DFT results

Formula  System  Method  Remark  log10 of the fractional coverage of physisorbed or chemisorbed intact molecules in equilibrium with the gas at 250 °C, not counting reactions
pristine Mo(110)  (2,4-dimethylpentadienyl)(ethylcyclopentadienyl)ruthenium adsorbed, 1.12 nm² cell, gas at 10 Pa  transition-state theory on r2SCAN+rVV10  crowded by its periodic images; the adsorbed molecule has a nearly broken bond  0.0
non-crystalline HfO$_{2}$ with 6.7 surface OH groups per square nanometer  HfCl4 adsorbed on a full inhibitor layer of p-toluidine (bound by toluidine + OH* → C7H8N* + H2O; 4.2 per nm²), 1.19 nm² cell, gas at 10 Pa  transition-state theory on HSE06-D3(BJ)//r2SCAN+rVV10  not checked against measurements; one patch of a glass that a learned potential made; with estimated vibrations  -8.7
amorphous SiO2 with 4.1 OH per nm²  H2O adsorbed on a full inhibitor layer of butyl(dimethylamino)dimethylsilane (bound by SiMe2(nBu)(NMe2) + H* → SiC6H15* + C2H7N; 2.1 per nm²), 1.45 nm² cell, gas at 10 Pa  transition-state theory on r2SCAN+rVV10  this method missed its lab check on layers' densities and losses; one patch of a glass that a learned potential made; the slab has a lower form  -7.7
NH$_{2}$/NH-terminated amorphous Si$_{3}$N$_{4}$ (4.3 NH$_{2}$/nm², 4.3 NH/nm²)  (cyclopentadienyl)tris(dimethylamido)hafnium adsorbed, 1.16 nm² cell, gas at 10 Pa  transition-state theory on HSE06-D3(BJ)//r2SCAN+rVV10  not checked against measurements; a lower, reacted state exists; one patch of a glass that a learned potential made; the slab has a lower form  -4.5